DFT results

barium manganese zirconium sulfide (Ba2MnZrS5) in No. 36 | r2SCAN+rVV10 | maximum sphere-projected spin moment: 4.01 Bohr magnetons | E(best non-AM order) − E(best AM order): -49 meV per magnetic atom
Au2TiGa in Fm-3m | DFT (r2SCAN) | Fermi-level density of states g(EF) in the presence of SOC: 0.43 per eV per atom
rubidium potassium bromide (Rb5KBr6) in No. 12 | r2SCAN+rVV10 | average net Bader charge per Rb atom: 0.84 e | average net Bader charge per K atom: 0.85 e | average net Bader charge per Br atom: -0.84 e
Cs2HBr in No. 160 | hybrid DFT (HSE06) | computed electronic band gap: 3.97 eV